First-principles data

r²SCAN+rVV10 gives Ba₈RhN₂ in C2/m, no. 12 a theoretical density of 3.78 g/cm3.
DFT (r2SCAN) predicts that SrCuAgSn₂ in I4̄m2, no. 119 has a theoretical density of 6.82 g/cm3.
DFT (r2SCAN) predicts that Cu₂AuPS₄ in I4̄2m, no. 121 has a theoretical density of 5.49 g/cm3.
DFT (r2SCAN) predicts that CuMgPtO4 in Imma (remark: elastically unstable) has a theoretical density of 7.44 g/cm3.
DFT (r2SCAN) predicts that AgScMo₂O₈ in P3̄m1, no. 164 has a theoretical density of 4.20 g/cm3.
DFT (r2SCAN) gives Zr2Bi in I4/mmm (remark: elastically unstable) a theoretical density of 9.09 g/cm3.
DFT (r2SCAN) gives TiOsGe in Ima2 a theoretical density of 11.5 g/cm3.
As measured, Cs2CO3 (P21/c) has a density of 4.24 g/cm³. DFT (r2SCAN) predicts that Cs2CO3 in P63/mmc (remark: elastically unstable) has a theoretical density of 4.19 g/cm3.
DFT (r2SCAN) gives Sr₄Sn₂N in I4₁/amd, no. 141 a theoretical density of 4.84 g/cm3.
DFT (r2SCAN) gives BaSF₆ in C2, no. 5 (remark: elastically unstable) a theoretical density of 3.90 g/cm3.
DFT (r2SCAN) predicts that Ca₄FeN₄ in Ibca, no. 73 has a theoretical density of 3.43 g/cm3.
r²SCAN+rVV10 gives VTe₅ in Cmcm, no. 63 a theoretical density of 6.03 g/cm3.
DFT (r2SCAN) predicts that WPd₄Cu in Pmmm, no. 47 has a theoretical density of 12.9 g/cm3.
DFT (r2SCAN) gives YCd₄O(BO₃)₃ in Cm, no. 8 a theoretical density of 5.67 g/cm3.
r²SCAN+U gives BiWO₂ in R3̄m, no. 166 a theoretical density of 10.7 g/cm3.
Experiment gives SrCu2GeS4 (trigonal) a density of 4 g/cm³ (experimental density). DFT (r2SCAN) gives SrCu2GeS4 in Pmn21 (remark: elastically unstable) a theoretical density of 4.06 g/cm3.